DFT results

## cubic perovskite CoLaO3, pressure: 7.5 GPa
GGA-PBEsol results
remark: doubtful
magnetization M: 0.3 μ_B/atom
expt.: CoLaO3 (perovskite, pseudocubic): saturation moment per atom = 0.7 μB (10 K, per Co, at 25 kOe in plane; epitaxial film, tensile-strained on SrTiO3/Si(100), SQUID magnetometry)

## cubic Zr3N4 (Fd-3m)
B3LYP results
calculated smallest valence-to-conduction band gap at the same k-point: 2.203 eV
expt.: Zr3N4 (cubic Th3P4 type, I-43d): band gap = 1.6 eV (direct; spectroscopy combined with theory, soft X-ray spectroscopy)

## orthorhombic Sn2ScSrSi2 (Amm2), -0.5% (001) biaxial strain
GGA-PBEsol results
cell volume per atom: 23 Å³/atom

## hexagonal Zr5SiSn3 (P63/mcm)
SevenNet-l3i5 (machine-learned potential) results
formation energy per atom: -0.7 eV/atom